First-principles data

[DFT-r2SCAN] MgScPd₄Ga₂ (space group P4/mmm, no. 123), copper replacing palladium, 1 of 16 replaced: substitution energy E_sub = 1.1 eV
[DFT-HSE06] (100)-oriented VMoTaO₆ surface (space group P4̄2₁m, no. 113), film thickness 4.8 Å: EA = 4.3 eV
[mBEEF] PtSSe, bromine replacing selenium in a sheet, 1 of 12 replaced (remark: doubtful: a missing or small moment may come from starting with too little spin, or none): theoretical E_gap (HOMO-LUMO) = 0.000 eV
[optB86b-vdW] (100)-oriented CaCuAl surface (space group I4/mmm, no. 139), film thickness 4.3 Å: theoretical band gap = 0.0 eV
[DFT-r2SCAN] Na₂BaMgP₂O₈ (space group P3̄, no. 147), nitrogen replacing oxygen (5-fold site), 1 of 24 replaced: lattice constant a = 5.302 Å, lattice constant c = 6.991 Å, mean dopant–nearest-neighbour distance = 1.617 Å, volumetric strain based on volume per atom = 0.437 %
[PET-OMat-S (machine-learned potential)] La₄Sc (space group I4/mmm, no. 139) (remark: without LO-TO splitting): ω_max(Γ) = 137 1/cm
[HISS] Ga₃TeSeS, aluminum replacing gallium (next to 1 Ga, 1 S and 2 Te) in a sheet, x_Al = 16.7% (remark: doubtful): EA = 3.4 eV
[TASK] (110)-oriented ordered BaSe₀.₅Te₀.₅ surface (space group P4/mmm, no. 123), film thickness 6.8 Å: EA = 1.0 eV